Simulation summary

formula; symmetry; case; method; remark; result
niobium on the lithium sublattice at the 180-degree (11-20) domain wall in R3c-phase LiTaO3; -; Y-type wall, q = +4, defect at (0.25, 0.25, 0.25) in the rhombohedral cell of the paraelectric parent, 81 Å² of wall per defect; PBEsol on r²SCAN+rVV10 geometries; not checked against measurements; ΔE‡ for motion of the undefected domain wall, same area of wall 0.105 eV
rs-Al0.67Sc0.33N with 2.08 cation% Mg and 2.08 cation% Hf; -; zero stress, one Al30Sc16HfMgN48 special quasirandom structure (SQS); r²SCAN+rVV10; -; "ECN(Hf) 5.9; mean interatomic distance from Hf to its bonded neighbors 2.140 Å; ECN(N) 5.8; mean interatomic distance from N to its bonded neighbors 2.104 Å"
atomic oxygen (one atom) on free-standing pristine ML 1H-MoS2; -; -; RPBE-D3(0) on r²SCAN+rVV10 geometries; barely checked against measurements; "E_bind at the global-minimum site (free-atom reference, bound states positive) 3.41 eV; energy relative to ½ O2 (at its deepest site) -0.52 eV"
gas-phase conversion of TiF4 to Ti(SiH3)F3 via silylation by Si2H6 with release of SiH3F; -; -; transition-state theory with Eckart tunneling on CCSD(T)//ωB97X-D3(BJ); "not checked against measurements; its basis overbinds saddles with such heavy atoms, so the barrier is probably too low"; "log10 k_HPL at 100 °C (k in cm³/molecule/s) -36.3; log10 k_HPL at 200 °C (k in cm³/molecule/s) -31.5; log10 k_HPL at 300 °C (k in cm³/molecule/s) -28.4; log10 k_HPL at 400 °C (k in cm³/molecule/s) -26.1"
a-Al2O3 (7.2 OH/nm²); -; "reaction [C2H5S]* + MoCl5 → Cl* + [C2H5S]MoCl4 at a full inhibitor layer of ethanethiol (bound by EtSH + OH* → C2H5S* + H2O; 4.5 per nm²), less one molecule per cell,, supercell area of 1.11 nm²"; HSE06-D3(BJ)//r²SCAN+rVV10; "not checked against measurements; from a constrained structure, not a true saddle; one patch of a glass that a learned potential made; the slab has a lower form"; "transition-state energy referenced to the reactants at infinite separation -0.70 eV; activation barrier from the adsorbed state 0.87 eV"
V_O defect in amorphous In-Ga-Zn oxide, In/Ga/Zn = 5/1/6; -; site-averaged, O coordination: 1 In + 1 Ga + 1 Zn; DFT (r2SCAN); "a learned potential made the glass; not checked against measurements"; site energy relative to the O-site mean in charge state +2 0.09 eV
gaseous RhCl(PF3); -; -; PW6B95-D3(BJ)//ωB97X-D3(BJ); the singlet is spin-contaminated, so the true gap may be twice this; ΔE(triplet → singlet) 21.1 kJ mol⁻¹
O-vacancy defect near the Hf0.5Zr0.5O2(100) (orthorhombic)/SiO2 (amorphous) interface; -; in orthorhombic Hf0.5Zr0.5O2, 3.0 Å from interface 2, at a mixed 2Hf/1Zr coordinated site; TASK; "one site in one model; not converged with the cell's size; the same calculation in HSE06 missed its lab check"; trap energy above the o-Hf0.5Zr0.5O2 valence band maximum, +1/0 transition 4.33 eV
freestanding (010)-oriented monoclinic Hf0.5Zr0.5O2 (P21/c) thin film with a thickness of 6 cation layers; -; hafnium planes alternating with zirconium planes, each surface having 1 oxygen atom(s) per 27 Å² cell replaced with 2 chlorine atoms apiece; r²SCAN+rVV10; not checked against measurements; "effective coordination number (ECN) in cation layer 1, counting from the face with higher E_vac 6.0; effective coordination number (ECN) in cation layer 2, counting from the face with higher E_vac 6.7; effective coordination number (ECN) in cation layer 3, counting from the face with higher E_vac 6.8; effective coordination number (ECN) in cation layer 4, counting from the face with higher E_vac 6.7; effective coordination number (ECN) in cation layer 5, counting from the face with higher E_vac 6.7; effective coordination number (ECN) in cation layer 6, counting from the face with higher E_vac 5.4"
amorphous form of InGaZnO4; -; Ga atom (bonded to 4 O at 1.83 to 1.87 Å), melt-quench model no. 8, without defects; LAK on r²SCAN geometries; "such values missed their lab check; a learned potential made the glass"; ⁷¹Ga quadrupolar coupling constant C_Q 11.9 MHz
clean (100) surface of TiN; -; inhibitor layer of methanesulfonic acid (bound by MeSO3H → CH3SO3* + ½ H2), supercell area of 1.78 nm²; r²SCAN+rVV10; "this method missed its lab check on layers' densities and losses; its electronic state is in doubt"; differential adsorption reaction energy per molecule, 5.6 → 6.2 molecules/nm² (negative = exothermic) 3.34 eV
bare Cu(111) slab; -; "reaction [CH3S]* + Ru(EtCp)2 → EtCp* + [CH3S]Ru(EtCp) (Ru(EtCp)2 = bis(ethylcyclopentadienyl)ruthenium) at a full inhibitor layer of methanethiol (bound by MeSH → CH3S* + ½ H2; 6.1 per nm²), less one molecule per cell,, at a gas pressure of 10 Pa, in a 1.48 nm² simulation cell"; transition-state theory on optB88-vdW//r²SCAN+rVV10; "not checked against measurements; a lower path may exist; from a constrained structure, not a true saddle; the products lie above the transition state; with estimated vibrations"; "log10 of the net rate per site in s⁻¹ at 150 °C, ignoring competing reactions -27.8; log10 of the net rate per site in s⁻¹ at 250 °C, ignoring competing reactions -21.9; log10 of the net rate per site in s⁻¹ at 350 °C, ignoring competing reactions -17.9"
gas-phase reaction CuCp(N2) → CuCp + N2; -; -; a collision-limit estimate on r²SCAN-D4//PBE0-D3(BJ); not checked against measurements; "log10(k∞,max/s⁻¹) at 200 °C -0.5; log10(k∞,max/s⁻¹) at 300 °C 2.6; log10(k∞,max/s⁻¹) at 400 °C 4.8"
hydroxylated monoclinic HfO2(-111) surface (2.3 terminal OH/nm², 2.3 bridging OH/nm²); -; "C atom (in C3H5O2; bonded to 3 H and C) of reacted EtCOOH (split into C3H5O2 (on Hf) and H (on O)), at a coverage of 0.76/nm²"; PBEsol ΔSCF on r²SCAN+rVV10 geometries; "its lab check passed, but had no case like this; other products may be lower"; C 1s BE (vs. E_vac of the adsorbate-free surface, one-point calibration to experiment) 290.26 eV
reaction Al(acac)(CH3)* → Al(acac)* + CH3* on Al-terminated θ-CuAl2(001); -; acac: acetylacetonate; harmonic transition-state theory on RPBE//rev-vdW-DF2; -; "log10 of the forward rate coefficient in s⁻¹ at 200 °C 2.1; log10 of the forward rate coefficient in s⁻¹ at 300 °C 4.2; log10 of the forward rate coefficient in s⁻¹ at 400 °C 5.7"
an SnS-type monolayer of GeSe; -; at -2% biaxial strain, uniform polarization reversal at fixed lattice; DFT (r2SCAN); "not checked against measurements; the gap closes away from the polar form, so it's sensitive to the k-mesh"; barrier to polarisation reversal 448.52 meV per 4-atom cell
2×1-reconstructed clean Si(001); -; reaction SiH2Cl2(g) → SiHCl2* + H* (dissociative adsorption) at the two atoms of one dimer (bare Si and bare Si), surface supercell of 2.36 nm²; r²SCAN+rVV10; -; "bond distance of the new Si-Si bond in the product state 2.32 Å; length of the newly formed H-Si bond in the product 1.49 Å"
Rh(111) (clean surface); -; "surface Rh atom (bonded to H and 9 Rh, and to Si of the adsorbate; 0.1 Å above the adsorbate-free surface's top heavy atom; one of 3 alike) beside reacted SiH3Cl (split into ClSi (on Rh) and 3 × H (on Rh)), at a coverage of 1.01/nm²"; r²SCAN+rVV10; other products may be lower; "r(Rh-H) 1.77 Å; smallest bond length d(Rh–Rh) 2.67 Å; Rh-Rh bond length (max) 2.76 Å; surface–adsorbate Rh–Si bond length 2.27 Å"
antipolar Pbca-ZrO2 with 12.5% of the host cations replaced by aluminum and 3.12% of the oxygen sites left vacant to compensate; -; zero stress, one Zr28Al4O62 special quasirandom structure (SQS); HSE06 on r²SCAN+rVV10 geometries; "not checked against measurements; the polar phase is strongly distorted"; "energy of the highest filled state with respect to the polar Pca2_1 phase's, with the anions as the alignment reference 0.04 eV; E_CBM − E_CBM(polar Pca21 phase), aligned at the anions -0.22 eV"
bare Ru(0001) slab; -; "reaction [C5H6O2]H* + Hf(MeCp)2Me(OMe) → [C5H6O2]Hf(MeCp)2(OMe)* + CH4 (Hf(MeCp)2Me(OMe) = methoxo(methyl)bis(methylcyclopentadienyl)hafnium) at a full inhibitor layer of acetylacetone (enol) (bound by Hacac → C5H7O2* + ½ H2; 2.5 per nm²), less one molecule per cell,, supercell area of 1.57 nm²"; r²SCAN+rVV10; -; "TS bond length of the reacting H–C pair 1.45 Å; TS bond length of the reacting Hf–O pair 2.78 Å; TS bond length of the reacting O–H pair 1.19 Å; TS bond length of the reacting Hf–C pair 2.40 Å"
gas-phase reaction CF3C(O)CCOH → OHCCCO + CF3; -; -; CCSD(T)//PBE0-D3(BJ); not checked against measurements; molar reaction enthalpy at 298 K 310.8 kJ mol⁻¹
OH-covered wurtzite CoO(0001) (5.7 bridging OH/nm²) as a model for the native oxide on Co; -; "reaction Ru(dmbd)(CO)3 → C9H9O3Ru* + H* (by C-H scission; Ru(dmbd)(CO)3 = tricarbonyl(2,3-dimethylbutadiene)ruthenium), supercell area of 1.40 nm²"; r²SCAN+rVV10; -; "H–O bond length of the newly formed bond in the product 0.96 Å; C–Co bond length of the newly formed bond in the product 2.06 Å"
RuAl; Pm-3m, cubic; constant hydrostatic P = 4 GPa, tension ∥ [100], other σ_ij relaxed, σ and ε referenced to the state under P alone; DFT (r2SCAN); -; "min. Ru-Ru distance at max. stress (neighbors defined at zero strain) 2.83 Å; d_max(Ru–Ru) at peak stress over the neighbour pairs of the undeformed lattice 3.45 Å; min. Al-Al distance at max. stress (neighbors defined at zero strain) 2.83 Å; d_max(Al–Al) at peak stress over the neighbour pairs of the undeformed lattice 3.45 Å; smallest ruthenium–aluminum separation at maximum stress between atoms that were neighbours at zero strain 2.64 Å; longest Ru-Al distance at maximum stress among pairs that are neighbours in the undeformed lattice 2.64 Å"
beryllium- and tin-codoped wurtzite AlN, with 25% and 25% of cation sites occupied, respectively; -; zero pressure, one Al24Be12Sn12N48 SQS, single-domain state; DFT (PBEsol); the same calculation in r2SCAN+rVV10 missed its lab check; "d33 piezoelectric coefficient 7.6 pm/V; d31 piezoelectric coefficient -3.4 pm/V; d15 piezoelectric coefficient -3.2 pm/V; d33,f piezo coefficient of a clamped thin film (c-axis direction) 5.33 pm/V"
tetragonal (P42/nmc) ZrO2 doped with 12.5 at.% Sn (cation basis); -; zero stress, one Zr28Sn4O64 special quasirandom structure (SQS); r²SCAN+rVV10; -; "Z*(Sn), mean 4.42 e; Z*(Zr), mean 5.40 e; Z*(O), mean -2.64 e"
hydroxylated (101) face of α-cristobalite SiO2 with 4.9 OH nm⁻² present as single silanols; -; band of the O-H stretch of weakly hydrogen-bonded OH bonded to Si (4 modes per cell), simulation cell of 1.6 nm²; HSE06-D3(BJ); such values missed their lab check in r2SCAN+rVV10; intensity-weighted band center in the harmonic approximation 3776 1/cm
polar dissociation of an isolated ZrBr2 molecule to ZrBr⁺ and Br⁻ by electron impact; -; -; B2GP-PLYP-D3(BJ)//ωB97X-D3(BJ); not checked against measurements; 0 K thermochemical threshold energy 7.99 eV
α-AlF3(01-12) at the hexacoordinated surface site; -; ligand transfer F* + Zn(CH3)2 → CH3* + ZnF(CH3), which hands CH3 to a top Al atom (originally bonded to 6 F), cell area 1.92 nm²; r²SCAN+rVV10; -; "change in zero-point energy on adsorption, before reaction 0.08 eV; zero-point contribution to the reaction energy with reactants and products both at infinite separation 0.00 eV"
β-MoSi2; P6_222, hexagonal; selenium at the silicon position; DFT (r2SCAN); may be far off, from a poor partition; "net atomic charge of Se from Bader analysis, defect charge state +2 -0.67 e; net atomic charge of Se from Bader analysis, defect charge state +1 -0.62 e; net atomic charge of Se from Bader analysis, defect charge state 0 -0.57 e"
interstitial N at the coincidence interface of Si-terminated CoSi2(111) with bcc Ta(110); -; 1 solute per 1.22 nm², 5:8 surface unit cell match, twist angle 24.7°, Ta strain 0.5% and -1.5%; DFT (r2SCAN); "not checked against measurements; an idealized interface, with no sites tried inside the Ta; the conductor would break within itself first"; free-surface segregation energy from an interstitial site in bulk CoSi2 (negative if bound) (solute on the Ta fracture surface) -4.88 eV
SrZnSb2; Pnma, orthorhombic; r²SCAN geometry, b < c < a setting; PBEsol + Boltzmann transport with a constant mean free path; "the same calculation in r2SCAN missed its lab check; without dispersion, so weakly bound layers or chains may lie too far apart; its Fermi surface is small, so slight doping could change this greatly"; "ordinary Hall coefficient R_0 at 295 K in a weak field parallel to a (negative for electron-like carriers) -234 ×10⁻¹⁰ m³/C; ordinary Hall effect (OHE) coefficient in a weak b-axis magnetic field at 295 K (negative for electrons) 240 ×10⁻¹⁰ m³/C; ordinary part of the weak-field Hall coefficient at 295 K for H//c (R_H < 0 if electron-like) 58.4 ×10⁻¹⁰ m³/C; orientation-averaged normal Hall coefficient at 295 K (low field, negative for n-type conduction) 21.4 ×10⁻¹⁰ m³/C"
amorphous mixed oxide of indium, gallium and zinc in the atomic proportions 1:1:2; -; "metal with a share of the trapped electrons at an O vacancy holding one H (charge -1; with two electrons trapped on metals)"; HSE06 on r²SCAN geometries; "such values missed their lab check; a learned potential made the glass; most sites may ionize in a larger cell; some sites include a lasting rearrangement of the glass; most sites are probably less stable than at charge +1"; "average magnitude of C_Q(⁶⁷Zn) over 6 such Zn sites 24.0 MHz; minimum magnitude of the ⁶⁷Zn quadrupolar coupling constant C_Q over 6 sites where that atom is Zn 14.0 MHz; maximum magnitude of the ⁶⁷Zn quadrupolar coupling constant C_Q over 6 sites where that atom is Zn 38.3 MHz; variability (1 SD) in the magnitude of the ⁶⁷Zn QCC (C_Q) across 6 Zn-occupied sites 8.2 MHz"